Computed values

At the DFT-HSE06 level, an O vacancy with added F near the interface of orthorhombic Hf0.5Zr0.5O2(100) on amorphous Al2O3 (0.0 Å into the amorphous Al2O3 from interface 1) (remark: one site in one model; not checked against measurements) shows a binding energy (positive if bound) relative to interstitial F 6.0 Å into the orthorhombic Hf0.5Zr0.5O2 (Fermi level at the CBM of orthorhombic Hf0.5Zr0.5O2) of 0.97 eV.